Simulation summary

Crystal & Symmetry & System & Theory & Result \\
\hline
triclinic BaIrO$_{5}$ & P$\bar{1}$ & - & r²SCAN & electric field gradient V$_{zz}$ at Ir 6.71 ×10²¹ V/m²; electric field gradient asymmetry η at the iridium nucleus 0.53 \\
tetragonal Ti$_{2}$Ni$_{2}$Ir$_{2}$GaAl & P$\bar{4}$m2 & 193Ir Mössbauer spectrum & r²SCAN & quadrupole splitting (QS) at the Ir site -1.41 mm/s; electric field gradient V$_{zz}$ at Ir -9.02 ×10²¹ V/m²; electric field gradient asymmetry η at the iridium nucleus 0.27 \\